Simulation summary

When KGaPH (space group P3m1) is calculated with r2SCAN meta-GGA, the electron effective mass is 0.18 m0.
We ran r2SCAN meta-GGA on CaZnSi2 (space group Cmcm) and found that its principal EFG component V_zz at the Ca site is -0.88 ×10²¹ V/m², its quadrupole asymmetry parameter for calcium is 0.09, its magnitude of the Ca quadrupole coupling constant is 0.873 MHz, its highest Ca NQR frequency is 0.187 MHz, its principal EFG component V_zz at the Zn site is -2.28 ×10²¹ V/m² and its quadrupole asymmetry parameter for zinc is 0.36.
We ran r²SCAN shifted to the HSE06 gap+SOC on TlBiOSe (space group P4/nmm) and found that its n_⊥c (λ = 589 nm) is 5.40 and its refractive index for 589 nm light polarised parallel to the c-axis is 4.18.
When SrSc(PO4)2 (space group C2/m) is calculated with r2SCAN meta-GGA, the Bader volume averaged over Sr sites is 17.6 Å^3, the Bader volume averaged over Sc sites is 8.3 Å^3, the Bader volume averaged over P sites is 2.8 Å^3 and the Bader volume averaged over O sites is 16.6 Å^3.
When NiZn15 (space group P-6m2) is calculated with r2SCAN meta-GGA, the bare plasma frequency ω_pl is 6.72 eV, the Fermi velocity v_F (rms) is 11.6 ×10⁵ m/s, the ρλ is 13.4 ×10⁻¹⁶ Ω m², the ω_p,min is 6.71 eV, the max. plasma freq. is 6.72 eV and the ρ × λ (best axis) is 13.3 ×10⁻¹⁶ Ω m².
When YAu2Sb (space group R3m) is calculated with r2SCAN meta-GGA, the reflection dip wavelength λ_dip is 410 nm and the reflectivity at the dip is 47 %.
We ran r2SCAN meta-GGA on YScAgIn (space group F-43m) and found that its reflection dip wavelength λ_dip is 440 nm and its reflectivity at the dip is 39 %.
We ran r²SCAN shifted to the HSE06 gap on CaHf(PO4)2 (space group Pnma) and found that its direct-transition absorption onset at α = 1 × 10⁴ cm⁻¹ is 7.28 eV, its calculated optical absorption onset relative to E_g is 0.17 eV, its direct-transition absorption onset at α = 10 × 10⁴ cm⁻¹ is 7.33 eV, its direct absorption coefficient at 589 nm is 0.00 per μm and its limiting efficiency of a 0.5-micrometre-thick solar cell based on the direct absorption spectrum is 0.0 %.